Simulation summary

When AgNiTe2 (R-3m) is calculated with DFT (r2SCAN), the Ag 4d partial density of states at the Fermi level per eV per Ag atom is 0.056, the Ni 3d partial density of states at the Fermi level per eV per Ni atom is 0.65, the Te 5s partial density of states at the Fermi level per eV per Te atom is 0.025 and the Te 5p partial density of states at the Fermi level per eV per Te atom is 0.55.